First-principles data

| Compound | System | Method | Remark | Result |
|---|---|---|---|---|
| clean Si(001)-(2×1) surface | reaction NH3(g) → NH2* + H* (dissociative adsorption) at facing atoms of two dimer rows (bare Si and bare Si), cell area 2.36 nm² | transition-state theory on r2SCAN+rVV10 | this method missed its lab check on barriers; the path was followed in a higher electronic state | log10 of the rate constant of crossing the barrier in s⁻¹ (from the adsorbed state, 1000 °C) 8.4 |
| silanol-terminated SiO2(101) in the α-cristobalite structure, α_OH = 4.9 OH/nm² (single silanols only) | reaction O-VOCl2* + H2O → O-VOCl(OH)* + HCl (co-reactant's ligand exchange; following O-H* + VOCl3 → O-VOCl2* + HCl; the grafted V is bonded to one O of the surface), 1.63 nm² supercell | transition-state theory on ωB97M-V//r2SCAN+rVV10 | r2SCAN+rVV10 missed its lab check on barriers; the products lie above the transition state | log10 of the rate constant of crossing the barrier in s⁻¹ (from the adsorbed state, 300 °C) 6.0; log10 of the rate constant of crossing the barrier in s⁻¹ (from the adsorbed state, 400 °C) 6.8 |
| otherwise clean Si(001)-(2×1) with all first-layer atoms being Ge | reaction SiH2* → Si* + H2(g) (elimination from an adsorbed fragment; the group's H leaves with one of its own H atoms) bridging the two atoms of one dimer (Ge and Ge), 2.36 nm² supercell | transition-state theory on HSE06-D3(BJ)//r2SCAN+rVV10 | not checked against measurements; a higher saddle may lie on the way | log10 of the rate constant of crossing the barrier in s⁻¹ (400 °C) 0.1; log10 of the rate constant of crossing the barrier in s⁻¹ (600 °C) 3.1; log10 of the rate constant of crossing the barrier in s⁻¹ (800 °C) 5.0; log10 of the rate constant of crossing the barrier in s⁻¹ (1000 °C) 6.2 |